Simulation summary

Calculations on the (001) facet of Al₂GaCsAs₂Te₂ [P4₂/mmc] with HSE06, as a correction to r2SCAN+rVV10 yield an ionization potential from the HSE06 hybrid functional of 1.46 eV and a depth of the HSE06 conduction band edge below the vacuum level at the most stable surface of -0.18 eV.

Calculations on Al₂La₈Ba₂Sb₂O₃ [P4/mmm] with r2SCAN+rVV10 yield a density ρ of 6.01 g cm⁻³, a ΔE vs. competing phases of 13 meV per atom, a cohesive energy of 5.14 eV atom⁻¹ and a DOS(E_F) of 0.59 per eV per atom.

With r²SCAN, we obtain for Be₂Ni₄Ta₃Si₂ [Immm] a formation energy from the elements of -0.46 eV atom⁻¹.

Calculations on Ni₂ScHo₂ [R-3] with r²SCAN (remark: 4f levels left out) yield a calculated electronic band gap of 0.00 eV.